Simulation summary

ZnIrHfMg in #216 was studied in PET-OMAD-S (machine-learned potential), where its bulk modulus K equals 139 GPa. HgAsP in R3m was studied in GGA-PBEsol, where its bulk modulus K equals 26 GPa. Na₂RbOCl in #127 was studied in GGA-PBEsol, where its bulk modulus K equals 21 GPa. LuInGa2N4 in I-4 was studied in PET-MAD-S 1.6 (machine-learned potential), where its bulk modulus K equals 156 GPa. InAlCdS₄ in #82 was studied in GGA-PBEsol, where its bulk modulus K equals 24 GPa. Al₄In₂Se₃S₃ in #8 was studied in PET-OMat-S+D3(BJ) (machine-learned potential), where its bulk modulus K equals 23 GPa. Within GGA-PBEsol, AgTaHf in #129 is found to have a bulk modulus K of 152 GPa. Y4Pt3Pd in P4/mmm was studied in PET-OMat-S (machine-learned potential), where its bulk modulus K equals 104 GPa. Within PET-OMat-S (machine-learned potential), PdIrTi₄ in #123 is found to have a bulk modulus K of 152 GPa. Within PET-MAD-S 1.6 (machine-learned potential), Ge₂SnN₄ in #160 is found to have a bulk modulus K of 212 GPa. RbLiCaTe2 in I-4m2 was studied in GGA-PBEsol, where its bulk modulus K equals 15 GPa. Cs2SrZnBr6 in Fm-3m was studied in GGA-PBEsol, where its bulk modulus K equals 25 GPa. Within MACE-MPA-0 (machine-learned potential), CuAuAg₂ in #123 is found to have a bulk modulus K of 102 GPa. Within GGA-PBEsol, Pb₄CdMgS₂Se₄ in #8 is found to have a bulk modulus K of 41 GPa. PdIrSi in #216 was studied in SOGGA, where its bulk modulus K equals 241 GPa. Within SevenNet-l3i5 (machine-learned potential), Al₄NiTi in #38 is found to have a bulk modulus K of 120 GPa.